methylated amorphous SiO2 (a model of SiOCH), with 2.8 Si-CH3 and 1.4 OH per nm², carrying the product of O-H* + Ru(EtCp)2 → O-Ru(EtCp)* + EtCpH, reaction Ru(EtCp)* + H2 → RuH* + EtCpH, supercell area 1.45 nm², p_gas = 10 Pa; transition-state theory on optB88-vdW//r2SCAN+rVV10 (remark: not checked against measurements; one patch of a glass that a learned potential made; the precursor's own reaction is doubtful; the slab may have a lower form); Arrhenius activation energy for product desorption into the gas phase at 250 °C: 2.11 eV; 250 °C desorption rate constant of the gaseous product, as log10(k/s⁻¹): -1.2
amorphous TiO2 with 4.1 OH/nm², reaction O-H* + Ru(EtCp)2 → O-Ru(EtCp)* + EtCpH (Ru(EtCp)2 = bis(ethylcyclopentadienyl)ruthenium) at a full inhibitor layer of bis(dimethylamino)dimethylsilane (bound by SiMe2(NMe2)2 + H* → SiC4H12N* + C2H7N; 2.0 per nm²), supercell area 1.46 nm², p_gas = 10 Pa; transition-state theory on HSE06-D3(BJ)//r2SCAN+rVV10 (remark: not checked against measurements; one patch of a glass that a learned potential made; with estimated vibrations); Arrhenius activation energy for product desorption into the gas phase at 250 °C: 0.58 eV; 250 °C desorption rate constant of the gaseous product, as log10(k/s⁻¹): 12.7
AlN(0001) surface terminated by NH2 on three quarters of the top Al and by NH3 on the remaining quarter, reaction N-H* + HfCl4 → N-HfCl3* + HCl, supercell area 1.00 nm², p_gas = 10 Pa; transition-state theory on optB88-vdW//r2SCAN+rVV10 (remark: not checked against measurements; the polar slab has an unscreened field); Arrhenius activation energy for product desorption into the gas phase at 250 °C: 0.40 eV; 250 °C desorption rate constant of the gaseous product, as log10(k/s⁻¹): 11.0
hydroxylated monoclinic ZrO2 (-111) surface with a bridging OH density of 4.5 nm⁻², reaction O-H* + MoCl5 → O-MoCl4* + HCl, supercell area 1.33 nm², p_gas = 10 Pa; transition-state theory on HSE06-D3(BJ)//r2SCAN+rVV10 (remark: not checked against measurements; with estimated vibrations); Arrhenius activation energy for product desorption into the gas phase at 250 °C: 0.52 eV; 250 °C desorption rate constant of the gaseous product, as log10(k/s⁻¹): 10.7
amorphous WO3 with 4.1 OH per nm² (a model of tungsten's native oxide), reaction O-H* + Hf(NEtMe)4 → O-Hf(NEtMe)3* + HNEtMe (Hf(NEtMe)4 = tetrakis(ethylmethylamido)hafnium), 1.46 nm² cell, gas at 10 Pa; transition-state theory on rev-vdW-DF2//r2SCAN+rVV10 (remark: not checked against measurements; an upper limit; one patch of a glass that a learned potential made); Arrhenius activation energy for product desorption into the gas phase at 250 °C: 0.71 eV; 250 °C desorption rate constant of the gaseous product, as log10(k/s⁻¹): 12.3
amorphous Ta2O5 with 4.7 OH/nm², reaction Ru(dmbd)(CO)3 → Ru(dmbd)(CO)2* + CO (Ru(dmbd)(CO)3 = tricarbonyl(2,3-dimethylbutadiene)ruthenium), supercell area 1.27 nm², p_gas = 10 Pa; transition-state theory on r2SCAN+rVV10 (remark: not checked against measurements; one patch of a glass that a learned potential made; other bonds change too; the slab has a lower form); Arrhenius activation energy for product desorption into the gas phase at 250 °C: 0.17 eV; log10 of the frequency factor for desorption of the gaseous product in s⁻¹ at 250 °C: 14.1; 250 °C desorption rate constant of the gaseous product, as log10(k/s⁻¹): 12.5
amorphous HfO2 with 6.7 OH/nm², reaction [C5H7O2]* + Ru(tmm)(CO)3 → [C5H7O2]Ru(tmm)(CO)2* + CO (Ru(tmm)(CO)3 = tricarbonyl(trimethylenemethane)ruthenium) at a full inhibitor layer of acetylacetone (enol) (bound by Hacac + OH* → C5H7O2* + H2O; 3.3 per nm²), less one molecule per cell,, supercell area 1.19 nm², p_gas = 10 Pa; transition-state theory on r2SCAN+rVV10 (remark: not checked against measurements; one patch of a glass that a learned potential made; with estimated vibrations); Arrhenius activation energy for product desorption into the gas phase at 250 °C: 0.12 eV; log10 of the frequency factor for desorption of the gaseous product in s⁻¹ at 250 °C: 13.9; 250 °C desorption rate constant of the gaseous product, as log10(k/s⁻¹): 12.8
H/O/TiN(111) with a full O layer on the next-layer N sites and an H:O ratio of 1:3, H sitting on O, reaction O-H* + WF6 → O-WF5* + HF, supercell area 0.93 nm², p_gas = 10 Pa; transition-state theory on rev-vdW-DF2//r2SCAN+rVV10 (remark: not checked against measurements); Arrhenius activation energy for product desorption into the gas phase at 250 °C: 0.16 eV; 250 °C desorption rate constant of the gaseous product, as log10(k/s⁻¹): 12.7
amorphous Al2O3 with 7.2 OH/nm², reaction C5H9O2* + H2 → tBuCOOH + H* at a full inhibitor layer of pivalic acid (bound by tBuCOOH + OH* → C5H9O2* + H2O; 3.6 per nm²), supercell area 1.11 nm², p_gas = 10 Pa; transition-state theory on ωB97M-V//r2SCAN+rVV10 (remark: r2SCAN+rVV10 missed its lab check on layers' densities and losses; one patch of a glass that a learned potential made; the slab has a lower form); Arrhenius activation energy for product desorption into the gas phase at 250 °C: 1.36 eV; 250 °C desorption rate constant of the gaseous product, as log10(k/s⁻¹): 6.2
amorphous Si2N2O slab bearing NH2 (1.7 nm⁻²), OH (3.4 nm⁻²) and NH (3.4 nm⁻²), reaction N-H* + GeCl4 → N-GeCl3* + HCl, supercell area 1.18 nm², p_gas = 10 Pa; transition-state theory on rev-vdW-DF2//r2SCAN+rVV10 (remark: not checked against measurements; its edge-sharing tetrahedra may be unusually reactive; one patch of a glass that a learned potential made; the slab has a lower form); Arrhenius activation energy for product desorption into the gas phase at 250 °C: 0.31 eV; 250 °C desorption rate constant of the gaseous product, as log10(k/s⁻¹): 12.1
pristine Cu(111), reaction [C4H9S]* + Ru(tmm)(CO)3 → [C4H9S]Ru(tmm)(CO)2* + CO (Ru(tmm)(CO)3 = tricarbonyl(trimethylenemethane)ruthenium) at a full inhibitor layer of butanethiol (bound by BuSH → C4H9S* + ½ H2; 6.1 per nm²), less one molecule per cell,, supercell area 1.48 nm², p_gas = 10 Pa; transition-state theory on r2SCAN+rVV10 (remark: not checked against measurements; with estimated vibrations); Arrhenius activation energy for product desorption into the gas phase at 250 °C: 0.61 eV; log10 of the frequency factor for desorption of the gaseous product in s⁻¹ at 250 °C: 14.0; 250 °C desorption rate constant of the gaseous product, as log10(k/s⁻¹): 8.2
amorphous Si3N4 with 4.3 NH2 and 4.3 NH per nm², reaction N-H* + MoCl5 → N-MoCl4* + HCl at a full inhibitor layer of acetic acid (bound by AcOH + NH2* → C2H3O2* + NH3; 4.3 per nm²), 1.16 nm² cell, gas at 10 Pa; transition-state theory on r2SCAN+rVV10 (remark: not checked against measurements; its edge-sharing tetrahedra may be unusually reactive; one patch of a glass that a learned potential made; the by-product is still bonded; the slab has a lower form; with estimated vibrations); Arrhenius activation energy for product desorption into the gas phase at 400 °C: 0.51 eV; log10 of the frequency factor for desorption of the gaseous product in s⁻¹ at 400 °C: 16.0; 400 °C desorption rate constant of the gaseous product, as log10(k/s⁻¹): 12.2
pristine Co(0001), reaction [C2H5O]* + HfCl4 → Cl* + [C2H5O]HfCl3 at a full inhibitor layer of ethanol (bound by EtOH → C2H5O* + ½ H2; 5.4 per nm²), less one molecule per cell,, supercell area 1.47 nm², p_gas = 10 Pa; transition-state theory on optB88-vdW//r2SCAN+rVV10 (remark: not checked against measurements; other bonds change too; the reference layer relaxed to a lower form; with estimated vibrations); Arrhenius activation energy for product desorption into the gas phase at 250 °C: 0.84 eV; 250 °C desorption rate constant of the gaseous product, as log10(k/s⁻¹): 10.1